Compound  System  Functional  Remark  Shift in the gas-referenced energy maximum of the proposed path relative to the clean surface [eV]
the reaction Ni(CH2CHCH2)2* → Ni(CH2CHCH2)* + CH2CHCH2* on Ni/Si-terminated NiSi(111) precovered with 2.6 N(CH3)2 per nm²  1.16 nm² cell  rev-vdW-DF2  this method missed its lab check on clean surfaces' barriers; the layer rearranges into a higher form than its reference, and a lower one may exist; no saddle was found on the path; it binds differently on the clean surface  1.36